Simulation summary

According to transition-state theory on rev-vdW-DF2//r2SCAN+rVV10, dimethylbis(methylcyclopentadienyl)hafnium adsorbed on a full inhibitor layer of aniline (bound by aniline → C6H6N* + ½ H2; 2.7 per nm²), less one molecule per cell, on clean (110) surface of tungsten (1.48 nm² periodic slab model) (remark: not checked against measurements; with estimated vibrations) has an Arrhenius activation energy for molecular desorption (250 °C) of 0.90 eV, a log10 of the rate constant for non-dissociative desorption in s⁻¹ at 150 °C of 7.6, a log10 of the rate constant for non-dissociative desorption in s⁻¹ at 250 °C of 9.7 and a log10 of the rate constant for non-dissociative desorption in s⁻¹ at 350 °C of 11.1.
At the transition-state theory on ωB97M-V//r2SCAN+rVV10 level, the reaction O-H* + HfI4 → O-HfI3* + HI at a full inhibitor layer of (dimethylamino)trimethylsilane (bound by SiMe3(NMe2) + H* → SiC3H9* + C2H7N; 2.5 per nm²), less one molecule per cell, on amorphous HfO2 with 6.7 OH/nm² (surface cell area 1.19 nm², p = 10 Pa) (remark: not checked against measurements; a higher saddle may lie on the way; a lower path may exist; from a constrained structure, not a true saddle; one patch of a glass that a learned potential made; the rate leaves out the wait in a deeper state, so may be far too fast; the top may be a constrained point on the way into the layer; with estimated vibrations) shows a log10 of the site-normalized net reaction rate in s⁻¹ at 150 °C, with competing channels neglected of -2.9, a log10 of the site-normalized net reaction rate in s⁻¹ at 250 °C, with competing channels neglected of 0.0 and a log10 of the site-normalized net reaction rate in s⁻¹ at 350 °C, with competing channels neglected of 2.0.